Task: estimate the HSE06 result for Nb₄Ba₃O₁₃ (#139).
Answer: calculated least direct gap 2.08 eV

Task: estimate the r2SCAN result for FeMnS₂ (#122).
Answer: calculated least direct gap 0.45 eV